Simulation summary

| compound | system | theory | remark | log10[uptake rate on Cu(111) / uptake rate on SiO2] at 150 °C | log10[uptake rate on Cu(111) / uptake rate on SiO2] at 250 °C |
|---|---|---|---|---|---|
| bare Cu(111) vs. a-SiO2 (4.1 OH/nm²) | initial uptake of isopropoxodimethylaluminium after the inhibitor bis(dimethylamino)dimethylsilane (100 Pa; a full layer wherever it stays), under 10 Pa of precursor | transition-state theory on optB88-vdW//r2SCAN+rVV10 (no better than guessing on published processes) | r2SCAN+rVV10 missed its lab check on sticking probabilities; first steps on ideal surfaces, not a film's selectivity; one patch of a glass that a learned potential made; the reference surface relaxed to a lower form; the slab has a lower form; this approach missed its lab check on selectivity; uptake on Cu(111) may be too high; uptake on SiO2 is rough | 0.0 | 0.1 |